## La2MnO4 (I4/mmm), (110) surface
r²SCAN results
remark: perhaps lowered by a distortion
surface energy: 0.7 J/m2

## Ca2LaTaO6 (R3, rhombohedral)
r²SCAN results
volume: 14 Å³/atom

## Y4Ge2N (I4/mmm)
r²SCAN results
net moment: 0.0 μB/atom

## GaAlSe3(10-17) slab (R3m, rhombohedral)
r2SCAN+rVV10 results
surface energy: 0.6 J/m2

## Li2TiB4 (R-3m)
r²SCAN results
volume: 10 Å³/atom

## Y7PuB16 (P6/mmm), dilute Pu solute
r²SCAN results
heat of solution of the dopant: 0.71 eV
heat of solution of the dopant at saturation: 0.71 eV
change of volume by one atom of the dopant: 0.6 Å³
binding energy of the dopant with a vacancy: 0.13 eV

## NiPdPb3 (Pnma)
PBEsol results
bulk modulus: 83 GPa

## Rb3Ca2SbO6 (C2/m)
r²SCAN results
volume: 16 Å³/atom